DFT results

Fe<sub>3</sub>PtNi<sub>2</sub> (space group Cmmm, orthorhombic), (1 0 0) facet, 3.6 Å slab | DFT (PBEsol) | density of states within about 0.2 eV of the Fermi level: 0.945 states/eV per atom | spin polarisation near the Fermi level: -61.66 % | largest spin moment on one atom: 2.959 μB
Ni3Si4 (space group C2/m), (001) surface, 13.5 Å film | MS-PBEl | density of states within about 0.2 eV of the Fermi level: 0.304 states/eV per atom
La2AgCu (space group P4/mmm), (110) surface, 13.1 Å film | r2SCAN meta-GGA | density of states within about 0.2 eV of the Fermi level: 0.952 states/eV per atom
FePt<sub>3</sub>Ga (space group C2/c, monoclinic), (0 1 0) facet, 21.7 Å slab | DFT (PBEsol) | density of states within about 0.2 eV of the Fermi level: 0.676 states/eV per atom | spin polarisation near the Fermi level: -37.31 % | largest spin moment on one atom: 3.110 μB
MnFe (space group P-3m1, trigonal) | MVS | density of states within about 0.2 eV of the Fermi level: 1.163 states/eV per atom | mean Fermi velocity: 3.161 10⁵ m/s
Zr8Au (space group I4/mmm), (101) surface, 11.6 Å film | rev-vdW-DF2 | density of states within about 0.2 eV of the Fermi level: 1.401 states/eV per atom
Hf2V3Fe (space group P63/mmc), (10-10) surface, 8.9 Å film | r2SCAN meta-GGA | density of states within about 0.2 eV of the Fermi level: 1.123 states/eV per atom
SrMgLaIn (space group P4mm, tetragonal), (1 1 0) facet, 5.6 Å slab | r2SCAN+SOC | density of states within about 0.2 eV of the Fermi level: 1.049 states/eV per atom
Rb2TcCl2I4 (space group C2/m), (110) surface, 18.3 Å film | r2SCAN-L | density of states within about 0.2 eV of the Fermi level: 1.485 states/eV per atom
Au<sub>2</sub>Cu (space group I4/mmm, tetragonal), (0 0 1) facet, 5.5 Å slab | HSE06 hybrid DFT | density of states within about 0.2 eV of the Fermi level: 0.250 states/eV per atom
TiTa<sub>2</sub>NbC<sub>4</sub> (space group P4mm, tetragonal), (1 1 0) facet, 11.0 Å slab | HSE06 hybrid DFT | density of states within about 0.2 eV of the Fermi level: 0.276 states/eV per atom
ordered Ta<sub>2</sub>W<sub>0.5</sub>Mo<sub>2.5</sub> (space group P4/mmm, tetragonal), (1 1 0) facet, 6.8 Å slab | DFT (PBEsol) (remark: doubtful) | density of states within about 0.2 eV of the Fermi level: 1.077 states/eV per atom
EuTl<sub>3</sub> (space group Pm-3m, cubic), (1 1 1) facet, 8.2 Å slab | DFT (PBEsol) (remark: doubtful) | density of states within about 0.2 eV of the Fermi level: 1.302 states/eV per atom
PdZrAs<sub>2</sub> (space group P4/nmm, tetragonal), (1 0 0) facet, 5.8 Å slab | r2SCAN meta-GGA (remark: doubtful) | density of states within about 0.2 eV of the Fermi level: 0.588 states/eV per atom
FeCo3Ga2 (space group P4/mmm) | r2SCAN meta-GGA (remark: doubtful: the cells may be in different spin or electronic states, so their differences needn't come from the stated change) | density of states within about 0.2 eV of the Fermi level: 0.327 states/eV per atom | spin polarisation near the Fermi level: 16.16 %
RuNbO<sub>4</sub> (space group I4<sub>1</sub>md, tetragonal), (1 1 0) facet, 9.6 Å slab | SOGGA | density of states within about 0.2 eV of the Fermi level: 0.437 states/eV per atom | spin polarisation near the Fermi level: -21.27 % | largest spin moment on one atom: 0.758 μB
MoAlSb (space group I4mm, tetragonal), (1 0 0) facet, 8.6 Å slab | DFT-LDA | density of states within about 0.2 eV of the Fermi level: 0.817 states/eV per atom
MgPt2Al (space group P4/mmm), (110) surface, 4.1 Å film | r2SCAN+SOC | density of states within about 0.2 eV of the Fermi level: 0.442 states/eV per atom
CaGaAl<sub>2</sub>, (001)-oriented slab, thickness t ≈ 11 Å (ordered-cell indices) | DFT (PBEsol) (remark: doubtful) | density of states within about 0.2 eV of the Fermi level: 0.443 states/eV per atom
Mg<sub>3</sub>Y<sub>3</sub>CuSi<sub>2</sub> (space group P-62m, hexagonal) | optB88-vdW | density of states within about 0.2 eV of the Fermi level: 0.303 states/eV per atom
CoSe (space group R-3m), sheet, 2 layers | DFT-LDA | density of states within about 0.2 eV of the Fermi level: 0.937 states/eV per atom
CaTcF<sub>6</sub> (space group Fm-3m, cubic) | mBEEF | density of states within about 0.2 eV of the Fermi level: 1.941 states/eV per atom
La<sub>8</sub>Ir<sub>3</sub> (space group R-3, rhombohedral), (0001) facet, 12.2 Å slab | DFT (PBEsol) | density of states within about 0.2 eV of the Fermi level: 1.331 states/eV per atom
SrMg<sub>2</sub>Zn<sub>2</sub> (space group I4/mmm, tetragonal), (1 0 0) facet, 8.8 Å slab | optB88-vdW | density of states within about 0.2 eV of the Fermi level: 0.707 states/eV per atom